DFT results

CuCo3Nb2 (R-3m) was studied in DFT-r2SCAN (remark: doubtful: the cells may be in different spin or electronic states, so their differences needn't come from the stated change), where its enthalpy of formation equals 0.06 eV per atom. Within SCAN+rVV10, In2Co3W (P4/mmm) is found to have an enthalpy of formation of 0.25 eV per atom. MgBaTe2 (R-3m) was studied in DFT-PBEsol, where its enthalpy of formation equals -1.25 eV per atom. Within RPA@r²SCAN, AlTa (P-6m2) is found to have an enthalpy of formation of -0.21 eV per atom. In experiments on AlTa (phase not stated), the formation enthalpy is -19.2 kcal/mol (298 K). Within SevenNet-0 (machine-learned potential), Ru2TiWC4 (Pmm2) is found to have an enthalpy of formation of 0.07 eV per atom. FeCu2SiS4 (I-42m) was studied in DFT-HSE06 (remark: not the ground state), where its enthalpy of formation equals -0.69 eV per atom. MoSnS3Te (P3m1) was studied in DFT (LDA) (remark: doubtful: it includes the strain energy of another functional's geometry), where its enthalpy of formation equals -0.48 eV per atom. Within DFT-HSE06, CsSnI3 (cesium tin iodide) (I4/mcm) is found to have an enthalpy of formation of -1.10 eV per atom.